Calculated properties

Ti3WN5 [No. 156] by DFT (r2SCAN) -> cell volume per atom 9.6 Å³ per atom
CuMo2O7 [No. 2] by r²SCAN+U -> ΔH_f -1.67 eV atom⁻¹
Nb9Mo2C9 [P-1], (20-1) surface by DFT (r2SCAN) -> surface energy γ 1.83 J/m2
Hf12Si13 [No. 59] by DFT (r2SCAN) -> bulk modulus B_0 157 GPa
GdLu7Mo12O48 [No. 1] by DFT (r2SCAN) (remark: the magnetic order is undecided) -> net magnetization 0.10 Bohr magnetons per atom
(111) Ni2NbSn surface [No. 225], nonmagnetic calculation by DFT (r2SCAN) -> surface energy γ 1.48 J/m2
(21-1) Sr4Mg2WTeO12 surface [No. 2] by r²SCAN+rVV10 (remark: perhaps lowered by a distortion) -> surface energy γ 1.49 J/m2
(001) LiBa2Sn surface [No. 62] by PET-MAD, on structures that it relaxed and DFT didn't (remark: on (001), next to Ba and Sn) -> energy barrier for dissociating gaseous N2 on the surface from a machine learning force field (MLFF), with structures optimised by the same model 1.16 eV, MLIP activation barrier E_a for dissociation of adsorbed N2 at MLIP-optimized geometries 2.49 eV, E_TS for N2 dissociation (relaxed and evaluated with an ML potential) 1.16 eV
(001) Na18LiSr2Mg19RhBi19 surface [No. 1] by DFT (r2SCAN) (remark: on the Na side of (001), next to Rh) -> dissociative adsorption barrier of gas-phase CH4 (r2SCAN) 0.56 eV, activation barrier E_a for CH4(ads) dissociation calculated with the r2SCAN functional 0.66 eV, r²SCAN transition state energy for dissociative chemisorption of CH4 0.56 eV, adsorption energy ΔE_ads of CH4 dissociated into neighboring fragments, calculated with r2SCAN -0.35 eV
Tl2HfO3 [No. 216] by DFT (r2SCAN) -> cell volume per atom 22.6 Å³ per atom
(001) Ra2Ba2O(O2)3 surface [No. 51] by DFT (r2SCAN) -> ionisation potential from a semi-local functional 3.00 eV, depth of the conduction band minimum below the vacuum level in semilocal DFT 0.68 eV
Cu2Al2Ge [No. 164] by DFT (r2SCAN) -> mass per unit volume 5.56 g/cc, decomposition energy (negative if stable) 226 meV per atom, cohesive energy 3.74 eV atom⁻¹, N(E_F) 0.35 per eV per atom
ordered Sn0.5Si0.5O2 [No. 109] by DFT (r2SCAN) -> optical dielectric constant calculated with r2SCAN 3.70
Mn4VN5 [No. 87] by DFT (r2SCAN) -> maximum local magnetic moment 3.27 μ_B, net magnetization 0.00 T, Fermi-level spin polarization magnitude 0.00 %
LaY4Pd14 [No. 2] by DFT (r2SCAN) -> mass per unit volume 9.55 g/cc, decomposition energy (negative if stable) 42 meV per atom, cohesive energy 4.93 eV atom⁻¹, N(E_F) 0.26 per eV per atom
NiPt2 [R-3m] by DFT (r2SCAN) -> net magnetization 0.00 Bohr magnetons per atom
Pt27Cu5 [Cmmm], (201) surface by DFT (r2SCAN) -> surface energy γ 1.71 J/m2
LiMg2GaTe4 [No. 121] by r²SCAN+rVV10 -> net magnetization 0.00 Bohr magnetons per atom
Co2HfSi [No. 225] by DFT (r2SCAN) -> cell volume per atom 12.9 Å³ per atom
Ca4IrIn [No. 216] by DFT (r2SCAN) -> mass per unit volume 4.45 g/cc, cohesive energy 3.36 eV atom⁻¹, N(E_F) 0.56 per eV per atom
(110) GaGeSe4 surface [No. 121] by r²SCAN+rVV10 -> work function 5.31 eV
Sr3Ta2O7 [No. 63] by DFT (r2SCAN) -> net magnetization 0.00 Bohr magnetons per atom
(001) YbIr2Ge2 surface [No. 129] by DFT (r2SCAN) -> surface energy γ 1.40 J/m2
Hf4Ta8CuC10 [No. 10] by DFT (r2SCAN) -> cell volume per atom 12.4 Å³ per atom